DFT results

RuBiO3 (R3m, no. 160)
functional: AM05
remark: doubtful: it includes the strain energy of another functional's geometry
ΔH_f: -0.8 eV/atom